Computed values

- tungsten trisulfide [P4/ncc]: LDA (remark: doubtful: it includes the strain energy of another functional's geometry) total energy with respect to the P6/mmm structure -276.7 meV atom⁻¹